DFT results

Q: What does DFT-r2SCAN give for 27R-SiC (+0.8% biaxial strain parallel to (0001))?
A: The strain energy is 2.532 meV/atom and the mean biaxial stress (tension positive) is 4.833 GPa.

Q: What does DFT-PBEsol give for α-GeTe [R3m] (+2.25% shear strain between [0001] and [1-100])?
A: The strain energy is 1.639 meV/atom and the σ_shear is 0.888 GPa.

Q: What does r2SCAN+D3(BJ)-ATM give for Ba2 O8 Sn3 [C2/m] (-1.5% biaxial strain parallel to (001))?
A: The strain energy is 3.095 meV/atom and the mean biaxial stress (tension positive) is -2.078 GPa.

Q: What does DFT-r2SCAN give for GaAl4P5 [I-4] (-0.5% biaxial strain in the (110) plane)?
A: The strain energy is 0.539 meV/atom and the mean biaxial stress (tension positive) is -0.846 GPa.

Q: What does r2SCAN+SOC give for Ag1 Cs1 Po1 [P4/nmm] (+2% biaxial strain parallel to (001))?
A: The strain energy is 2.482 meV/atom and the mean biaxial stress (tension positive) is 0.524 GPa.

Task: estimate the MS-B86bl result for 2H-CuAlO₂ ([11̄00] axis strained uniaxially by -1.5%).
Answer: strain energy 2.024 meV/atom and applied uniaxial stress (σ > 0 for tension) -4.385 GPa

Task: estimate the DFT-PBEsol result for Al5 As4 In2 P3 [R3m] (+1% biaxial strain parallel to (0001)).
Answer: strain energy 2.188 meV/atom and mean biaxial stress (tension positive) 1.493 GPa

Task: estimate the SevenNet-l3i5 (machine-learned potential) result for Co2 Pt1 Ti1 [P4/mmm] (-2.25% biaxial strain parallel to (001)).
Answer: strain energy 11.75 meV/atom and mean biaxial stress (tension positive) -6.878 GPa

Task: estimate the DFT-r2SCAN result for Ag1 Au2 In2 Sn1 [P4̄m2] (-2.25% biaxial strain parallel to (001)) (remark: doubtful).
Answer: strain energy 2.679 meV/atom

Task: estimate the DFT-r2SCAN result for O3 Te1 [R3̄c] (+1.6% biaxial strain parallel to (101̄0)).
Answer: strain energy 5.602 meV/atom and mean biaxial stress (tension positive) 4.778 GPa

Task: estimate the rev-vdW-DF2 result for P1 Si1 [R3m] (ε = +3% along [11̄00], all other strain components zero).
Answer: strain energy 9.407 meV/atom and applied uniaxial stress (σ > 0 for tension) 4.818 GPa

Q: What does PET-OMAD-S (machine-learned potential) give for ordered W₀.₈Mo₀.₂ [Fmmm] ([010] axis strained uniaxially by +0.8%)?
A: The strain energy is 0.946 meV/atom and the applied uniaxial stress (σ > 0 for tension) is 2.408 GPa.

Task: estimate the OFR2 result for spinel TiS₂ (-2.25% biaxial strain parallel to (110)).
Answer: strain energy 7.845 meV/atom and mean biaxial stress (tension positive) -2.773 GPa

Task: estimate the vdW-DF2 result for Si-III (-1.6% biaxial strain parallel to (001)).
Answer: strain energy 6.143 meV/atom and mean biaxial stress (tension positive) -3.079 GPa

Task: estimate the PET-OMAD-S (machine-learned potential) result for fluorite-type CoSi2 [Fm-3m] (+2% biaxial strain in the (001) plane).
Answer: strain energy 8.715 meV/atom and mean biaxial stress (tension positive) 5.344 GPa

Task: estimate the GFN1-xTB (tight binding) result for zinc-blende Si₀.₅Ge₀.₅ (shear strain of +2.4% between the [001] and [110] directions).
Answer: strain energy 1.983 meV/atom and σ_shear 1.167 GPa

Q: What does SevenNet-0 (machine-learned potential) give for C15 NbCo2 [Fd-3m] (+2% uniaxial strain along [111])?
A: The strain energy is 2.492 meV/atom and the applied uniaxial stress (σ > 0 for tension) is 3.092 GPa.

Task: estimate the AM05 result for rhombohedral KNbO3 [R3m] (+1.5% uniaxial strain along [1-100]).
Answer: strain energy 0.833 meV/atom and applied uniaxial stress (σ > 0 for tension) 1.557 GPa

Task: estimate the PET-OMat-S (machine-learned potential) result for C3 Si4 Sn3 [R3m] (+2% biaxial strain parallel to (0001)).
Answer: strain energy 6.239 meV/atom and mean biaxial stress (tension positive) 2.720 GPa

Q: What does DFT-PBEsol give for wolframite-type ScTaO4 [P2/c] (+2% uniaxial strain along [100], other dimensions held)?
A: The strain energy is 3.999 meV/atom and the applied uniaxial stress (σ > 0 for tension) is 5.509 GPa.

Q: What does MACE-MPA-0 (machine-learned potential) give for Ga1 In1 O4 Zn1 [R3m] (-3% biaxial strain parallel to (112̄0))?
A: The strain energy is 14.58 meV/atom and the mean biaxial stress (tension positive) is -6.246 GPa.

Q: What does DFT-PBEsol give for As1 Nb1 [I4₁md] (-2.4% biaxial strain parallel to (100))?
A: The strain energy is 16.19 meV/atom and the mean biaxial stress (tension positive) is -6.413 GPa.

Task: estimate the DFT-PBEsol result for ordered In₀.₅Ga₀.₅P₀.₅As₀.₅ [R3m] (-1.5% biaxial strain parallel to (0001)).
Answer: strain energy 4.871 meV/atom and mean biaxial stress (tension positive) -2.215 GPa

Task: estimate the DFT-PBEsol result for Cl3 In1 Tl1 [R3] ((0001) biaxial strain, ε∥ = +1.5%, ε⊥ = 0).
Answer: strain energy 2.079 meV/atom and mean biaxial stress (tension positive) 0.684 GPa

Q: What does DFT-r2SCAN give for Al3P2Sb [I-4m2] (+2% biaxial strain in the (001) plane)?
A: The strain energy is 6.643 meV/atom and the mean biaxial stress (tension positive) is 2.247 GPa.

Q: What does DFT-PBEsol give for stannite Cu2CdSiTe4 [I-42m] (+3% biaxial strain in the (110) plane, other dimensions held)?
A: The strain energy is 18.55 meV/atom and the mean biaxial stress (tension positive) is 3.393 GPa.

Task: estimate the N12 result for YScN2 [Pmmn] (+1.5% biaxial strain in the (001) plane).
Answer: strain energy 6.984 meV/atom and mean biaxial stress (tension positive) 5.949 GPa

Task: estimate the DFT-r2SCAN result for TeSe3O12 [P2] (+1.5% shear strain between [001] and [010]).
Answer: strain energy 0.625 meV/atom and σ_shear 1.210 GPa

Q: What does DFT-r2SCAN give for H2 Hf1 Se1 [R3m] (-1.5% biaxial strain parallel to (0001))?
A: The strain energy is 5.246 meV/atom and the mean biaxial stress (tension positive) is -4.827 GPa.

Task: estimate the DFT-r2SCAN result for Be1 Cd3 S4 [P4̄3m] ((001) biaxial strain, ε∥ = +1%, ε⊥ = 0).
Answer: strain energy 1.989 meV/atom and mean biaxial stress (tension positive) 1.405 GPa

Task: estimate the Tersoff (force field) result for alpha-quartz SiO2 [P3221] (+1.5% uniaxial strain along [0001]).
Answer: strain energy 0.658 meV/atom and applied uniaxial stress (σ > 0 for tension) 1.035 GPa

Q: What does DFT-PBEsol give for Cu1 In3 Sb2 Te2 [P4̄m2] ([100] axis strained uniaxially by -2%)?
A: The strain energy is 2.135 meV/atom and the applied uniaxial stress (σ > 0 for tension) is -1.115 GPa.